According to r²SCAN, orthorhombic potassium lithium aluminum phosphide (K2LiAlP2) (Ibam) has a vibrational free energy (50 K) of 40 meV/atom, a vibrational free energy (100 K) of 38 meV/atom, a vibrational free energy (200 K) of 23 meV/atom, a vibrational free energy (298 K) of -2 meV/atom, a vibrational free energy (600 K) of -118 meV/atom and a vibrational free energy (1000 K) of -332 meV/atom.

At the r²SCAN+rVV10 level, tetragonal CdIn2GeAs4 (I-42m) shows a vibrational free energy (50 K) of 27 meV/atom, a vibrational free energy (100 K) of 22 meV/atom, a vibrational free energy (200 K) of -1 meV/atom, a vibrational free energy (298 K) of -35 meV/atom, a vibrational free energy (600 K) of -181 meV/atom and a vibrational free energy (1000 K) of -436 meV/atom.

According to r²SCAN+rVV10, rhombohedral thallium barium uranium sulfide (TlBa3US6) (R-3c) has a vibrational free energy (50 K) of 26 meV/atom, a vibrational free energy (100 K) of 20 meV/atom, a vibrational free energy (200 K) of -5 meV/atom, a vibrational free energy (298 K) of -40 meV/atom, a vibrational free energy (600 K) of -192 meV/atom and a vibrational free energy (1000 K) of -454 meV/atom.

At the r²SCAN level, monoclinic manganese scandium sulfide (MnSc2S4) (C2/m) shows a vibrational free energy (50 K) of 40 meV/atom, a vibrational free energy (100 K) of 38 meV/atom, a vibrational free energy (200 K) of 24 meV/atom, a vibrational free energy (298 K) of 1 meV/atom, a vibrational free energy (600 K) of -113 meV/atom and a vibrational free energy (1000 K) of -322 meV/atom.

According to r²SCAN, orthorhombic CaGeS2 (Pmc2_1) has a vibrational free energy (50 K) of 34 meV/atom, a vibrational free energy (100 K) of 31 meV/atom, a vibrational free energy (200 K) of 14 meV/atom, a vibrational free energy (298 K) of -14 meV/atom, a vibrational free energy (600 K) of -141 meV/atom and a vibrational free energy (1000 K) of -369 meV/atom.

According to r²SCAN, tetragonal Zn2GeS4 (I-42m) has a vibrational free energy (50 K) of 41 meV/atom, a vibrational free energy (100 K) of 38 meV/atom, a vibrational free energy (200 K) of 23 meV/atom, a vibrational free energy (298 K) of -2 meV/atom, a vibrational free energy (600 K) of -120 meV/atom and a vibrational free energy (1000 K) of -334 meV/atom.

According to r²SCAN, ZrVO4F (C2/m) has a vibrational free energy (50 K) of 71 meV/atom, a vibrational free energy (100 K) of 69 meV/atom, a vibrational free energy (200 K) of 60 meV/atom, a vibrational free energy (298 K) of 44 meV/atom, a vibrational free energy (600 K) of -43 meV/atom and a vibrational free energy (1000 K) of -211 meV/atom.

According to r²SCAN+U, Ca2TaWO6 (P21/c) has a vibrational free energy (50 K) of 62 meV/atom, a vibrational free energy (100 K) of 60 meV/atom, a vibrational free energy (200 K) of 51 meV/atom, a vibrational free energy (298 K) of 33 meV/atom, a vibrational free energy (600 K) of -57 meV/atom and a vibrational free energy (1000 K) of -233 meV/atom.

According to r²SCAN+rVV10, hexagonal sodium barium phosphide (NaBaP) (P-62m) has a vibrational free energy (50 K) of 25 meV/atom, a vibrational free energy (100 K) of 21 meV/atom, a vibrational free energy (200 K) of -2 meV/atom, a vibrational free energy (298 K) of -36 meV/atom, a vibrational free energy (600 K) of -183 meV/atom and a vibrational free energy (1000 K) of -437 meV/atom.

At the r²SCAN level, tetragonal strontium magnesium osmium oxide (Sr2MgOsO6) (I4/m) shows a vibrational free energy (50 K) of 60 meV/atom, a vibrational free energy (100 K) of 58 meV/atom, a vibrational free energy (200 K) of 46 meV/atom, a vibrational free energy (298 K) of 27 meV/atom, a vibrational free energy (600 K) of -69 meV/atom and a vibrational free energy (1000 K) of -252 meV/atom.

According to r²SCAN+rVV10, orthorhombic PBr7 (phosphorus heptabromide) (Pnma) has a vibrational free energy (50 K) of 23 meV/atom, a vibrational free energy (100 K) of 14 meV/atom, a vibrational free energy (200 K) of -17 meV/atom, a vibrational free energy (298 K) of -59 meV/atom, a vibrational free energy (600 K) of -231 meV/atom and a vibrational free energy (1000 K) of -519 meV/atom.

At the r²SCAN+rVV10 level, triclinic Sn2H3CPO3Cl2 (P-1) shows a vibrational free energy (50 K) of 123 meV/atom, a vibrational free energy (100 K) of 120 meV/atom, a vibrational free energy (200 K) of 107 meV/atom, a vibrational free energy (298 K) of 86 meV/atom, a vibrational free energy (600 K) of -6 meV/atom and a vibrational free energy (1000 K) of -177 meV/atom.

According to r²SCAN, GdY15O24 (C2) has a vibrational free energy (50 K) of 59 meV/atom, a vibrational free energy (100 K) of 58 meV/atom, a vibrational free energy (200 K) of 49 meV/atom, a vibrational free energy (298 K) of 32 meV/atom, a vibrational free energy (600 K) of -56 meV/atom and a vibrational free energy (1000 K) of -231 meV/atom.

At the r²SCAN level, Ni7Pt (Fm-3m) shows a vibrational free energy (50 K) of 36 meV/atom, a vibrational free energy (100 K) of 33 meV/atom, a vibrational free energy (200 K) of 19 meV/atom, a vibrational free energy (298 K) of -6 meV/atom, a vibrational free energy (600 K) of -126 meV/atom and a vibrational free energy (1000 K) of -344 meV/atom.

According to r²SCAN, calcium metasilicate-walstromite has a vibrational free energy (50 K) of 85 meV/atom, a vibrational free energy (100 K) of 84 meV/atom, a vibrational free energy (200 K) of 77 meV/atom, a vibrational free energy (298 K) of 63 meV/atom, a vibrational free energy (600 K) of -11 meV/atom and a vibrational free energy (1000 K) of -163 meV/atom.

According to r²SCAN+U, trigonal BiFeSbO6 (P-3) has a vibrational free energy (50 K) of 65 meV/atom, a vibrational free energy (100 K) of 63 meV/atom, a vibrational free energy (200 K) of 54 meV/atom, a vibrational free energy (298 K) of 37 meV/atom, a vibrational free energy (600 K) of -50 meV/atom and a vibrational free energy (1000 K) of -221 meV/atom.